Ga4Al2O9 (space group No. 12), carriers: electrons by HSE06 with spin-orbit coupling where it matters, over all directions -> m_e* 0.37 m_0
Ge2MoN4 (space group No. 187), carriers: electrons by HSE06 with spin-orbit coupling where it matters, over all directions -> m_e* 0.48 m_0
AlGeAsO6 (space group No. 7) by r²SCAN+rVV10 -> m_e* 0.33 m_0
Ca4Al6O13 (space group No. 217) by r²SCAN+rVV10 -> m_e* 0.48 m_0
Sn3(SO4)2(SeO4)4 (space group P21/c) by r²SCAN+rVV10 -> m_e* 0.56 m_0
α-LiAlO2 by r²SCAN, without spin-orbit coupling, over all directions -> m_e* 0.53 m_0
Al2Ge2O7 (space group No. 15), carriers: electrons by HSE06 with spin-orbit coupling where it matters, over all directions -> m_e* 0.41 m_0
Ga2AlGe3As3O18 (space group No. 149) by r²SCAN+rVV10 -> m_e* 0.29 m_0
Pb4B6O13 (space group No. 217) by r2SCAN meta-GGA -> m_e* 0.55 m_0
SrSi4O9 (space group No. 46) by HSE06 with spin-orbit coupling where it matters, over all directions -> m_e* 0.51 m_0
Dy6H8O3Cl4 (space group P3m1) by r²SCAN+rVV10, without spin-orbit coupling, over all directions -> m_e* 2.91 m_0
CsAg2VO4 (space group No. 121) by r²SCAN+rVV10 -> m_e* 0.97 m_0
ZnBeO2 (space group No. 33) by r²SCAN, without spin-orbit coupling, over all directions -> m_e* 0.40 m_0
InAsO4 (space group Pnma) by r²SCAN+rVV10 -> m_e* 0.34 m_0
SrO (space group P63/mmc) by r2SCAN meta-GGA -> m_e* 0.75 m_0 [observed: SrO (Fm-3m): electron mass = 0.77 m_e (polaron, Hall mobility)]
thortveitite-type In2Si2O7 by r²SCAN+rVV10 -> m_e* 0.39 m_0